First-principles data

We ran DFT (r2SCAN) on an O atom (bonded to 3 In at 2.05 to 2.09 Å) in a-InGaO (In:Ga = 2:1) (quenched, defect-free, sample ID 3) (remark: such values missed their lab check; a learned potential made the glass) and found that its ¹⁷O C_Q is 5.57 MHz and its asymmetry parameter η of the electric field gradient tensor is 0.54.

When Se_As at the Ga-core Lomer edge dislocation in GaAs (No. 216) (Burgers vector 1/2⟨110⟩, line along ⟨110⟩, glide plane (001), core structure: 5/7 ring, one defect per 16.0 Å of line) is calculated with DFT (r2SCAN) (remark: the crystal between the cell's cores is strongly sheared), the nearest-neighbor distance of Se at the dislocation core, charge state +1 is 2.44 Å, the net atomic charge of Se at the dislocation core from Löwdin population analysis, charge state +1 is 0.02 e, the distance of the lowest-energy site from the dislocation core centre, charge state +1 is 3.5 Å and the excess Voronoi volume of its most stable site in the clean dislocation core, for charge state +1 is -6.0 %.

We ran DFT (r2SCAN) on an O atom (bonded to 2 In and 1 Ga; to 3 In and 1 Ga without the defect; 3.95 Å from the defect) at interstitial H (charge -1; as a hydroxyl; nearest metals In at 2.5 Å, In at 2.6 Å, In at 2.8 Å, In at 3.0 Å and In at 3.3 Å) in a-InGaO (In:Ga = 3:1) (remark: such values missed their lab check; a learned potential made the glass; it may ionize in a larger cell; metals trap two of the electrons, and in HSE06 such forms are almost never as stable as charge +1) and found that its ¹⁷O C_Q is 4.32 MHz and its asymmetry parameter η of the electric field gradient tensor is 0.67.

When the reaction C5H5* → C5H4* + H* (ligand's decomposition on a metal; following CpH → C5H5* + H) on bare Pt(111) (1.07 nm² cell) is calculated with RPBE//r²SCAN+rVV10 (remark: not checked against measurements; its electronic state is in doubt), the reaction energy ΔE is 0.86 eV and the reaction energy into the product at the optimal site identified is 0.68 eV.

When the Ti–Ba complex (Ti_Hf–Ba_Hf) in monoclinic HfO2 (No. 14) (charge -1, spin 1/2, about C1 symmetry, nucleus: Ti with 6 O at 1.85 to 2.18 Å, part of the defect, 2.97 Å from the atom with the most spin) is calculated with r²SCAN on HSE06 geometries (remark: transition-metal guests' couplings missed their lab check; this charge is never the stable one; in a test radical the isotropic part was over 25% off the all-electron value), the isotropic part of the ⁴⁷Ti hyperfine tensor is 3.32 MHz and the dipolar hyperfine constant T for ⁴⁷Ti (A∥ = a_iso + 2T) is 0.31 MHz.

When the GaClF2···SiF(CH3)3 product complex formed by gas-phase ligand exchange between GaF3 and SiCl(CH3)3 (in the singlet electronic state) is calculated with PBE0-D3(BJ)//ωB97X-D3(BJ) (remark: not checked against measurements), the enthalpy minus the summed enthalpies of the isolated reactants, all at 298 K is -146.9 kJ/mol.

When polar orthorhombic HfO2 (space group Pca2_1) with 6.25% of the cations replaced by Mg and 6.25% by Mo (zero external stress, random alloy modelled by one Hf28Mg2Mo2O64 SQS) is calculated with DFT-LDA (remark: not checked against measurements), the a is 5.172 Å, the unit-cell parameter b is 4.956 Å and the lattice constant c is 4.986 Å.

When (0001) cleavage with Ni replacing Ru atoms at the fracture plane in Ru (No. 194) (3.95 Ni atoms/nm² (1 per 4 primitive surface cells), charge-neutral supercell, cleaved between atomic layers 2.13 Å apart) is calculated with DFT (r2SCAN) (remark: not checked against measurements), the relaxed W_sep (total for the two surfaces) is 5.40 J/m².

We ran r²SCAN ΔSCF on r²SCAN+rVV10 geometries on a Ni atom (in C3NiO3; bonded to 3 C, and to 3 W of the surface) of the adsorbed product of the step Ni(CO)4 → Ni(CO)3* + CO* on pristine tungsten (110) substrate (θ = 0.88 nm⁻²) (remark: its lab check passed, but had no case like this; its calibration, in a metal, may not carry over; the product may have lower forms; less sure for a transition metal in a compound) and found that its Ni 2p3/2 core-level binding energy (CLBE, Fermi-level reference, aligned to one measured peak) is 853.47 eV.

We ran DFT (r2SCAN) on a Ga atom (bonded to 4 O; to 5 O without the defect; 3.86 Å from the defect) at an O vacancy holding two H (charge 0; as two H on metals; the missing O was bonded to 2 In and 1 Ga; nearest metals In at 1.8 Å, Ga at 2.0 Å, In at 2.9 Å, Zn at 3.1 Å and In at 3.3 Å) in amorphous In-Ga-Zn oxide (In:Ga:Zn = 3:1:1) (remark: not checked against measurements; a learned potential made the glass; includes a lasting rearrangement of the glass; with the core hole its sign may differ) and found that its initial-state Ga 1s core-level shift (CLS) from the mean Ga binding energy in the defect-free film is 0.61 eV and its initial-state Ga 1s core-level shift (CLS) from the same atom's binding energy in the pristine structure is 0.58 eV.

When the Sn–Pt complex (Sn_Si–Pt_Si) in Si (charge -1, spin 1/2, about C1 symmetry, nucleus: Si with 4 Si at 2.35 to 2.37 Å, 3.86 Å from the atom with the most spin) is calculated with r²SCAN on HSE06 geometries (remark: sensitive to the k-mesh), the atomic spin population (Voronoi partitioning) is 0.035 electrons.

We ran r²SCAN+rVV10 on a surface Co atom (bonded to 9 Co, and to Cl of the adsorbate; 0.1 Å above the adsorbate-free surface's top heavy atom; one of 4 alike) beside intact adsorbed MoOCl4 on pristine cobalt (0001) substrate (θ = 1.19 nm⁻²) (remark: at best metastable, as a reacted form is lower) and found that its lower end of the Co–Co bond-length range is 2.42 Å, its Co-Co bond length (max) is 2.52 Å and its d(Co–Cl_ads) is 2.51 Å.

We ran rev-vdW-DF2 on the elementary step Al(CH3)2I* → Al(CH3)2* + I* on the Al/Cu-terminated η2-CuAl(001) surface, with cell axes ordered b < c < a and found that its dTS(Al-I), breaking bond is 4.07 Å, its abs(ν_imag) at the TS, rigid slab is 36 1/cm, its q_Bader(ads) at the TS is -0.37 e and its ZPE correction to Ea,fwd is -0.01 eV.

When the etch step (*O)SiCl3 + HF(g) → *OH + SiCl3F(g) (HF breaking the last Si-O back bond; once the site has reacted with 2 HCl) on SiO2(101) (α-cristobalite, 4.9 Cl/nm²) (lateral cell size: 1.63 nm²) is calculated with transition-state theory on r²SCAN+rVV10 (remark: this method missed its lab check on barriers), the log10(r/s⁻¹) for barrier crossing per vacant site from the gas at 1 Torr and 25 °C is -6.4, the log10(r/s⁻¹) for barrier crossing per vacant site from the gas at 1 Torr and 250 °C is -2.7, the log10(r/s⁻¹) for barrier crossing per vacant site from the gas at 1 Torr and 600 °C is -0.7, the log₁₀ of the surface reaction rate constant k (s⁻¹) from the adsorbed state at 25 °C is -1.5, the log₁₀ of the surface reaction rate constant k (s⁻¹) from the adsorbed state at 250 °C is 4.5 and the log₁₀ of the surface reaction rate constant k (s⁻¹) from the adsorbed state at 600 °C is 7.7.

We ran hybrid DFT (HSE06) on Nb on Ga's site in wurtzite GaN (P63mc) (charge +1, spin 1/2, about C1 symmetry, nucleus: Ga with 4 N at 1.93 to 1.96 Å, 3.28 Å from the atom with the most spin, the higher in isotropic coupling's size of 2 such) (remark: the isotropic part lacks core polarization) and found that its Fermi contact term for ⁶⁹Ga is 93.6 MHz and its Ga-69 dipolar hyperfine constant A_dip (A∥ = A_iso + 2A_dip) is 4.30 MHz.

We ran r²SCAN+rVV10//rev-vdW-DF2 on the reaction SiHCl3* → SiHCl2* + Cl* on Si-terminated IrSi(011) (axes b < a < c) precovered with 2.5 CH2CHCH2 per nm² (periodic surface cell of 1.57 square nanometres) (remark: the same calculation in rev-vdW-DF2 missed its lab check on clean surfaces' barriers; the barrier may be too high, as the path starts above the reactants' lowest state; the layer rearranges into a higher form than its reference, and a lower one may exist; the clean surface's value is doubtful; the saddle is mainly another motion than the bond's breaking; further bonds break past the saddle) and found that its change in apparent activation energy relative to the clean surface, both measured from the gas phase is 0.91 eV.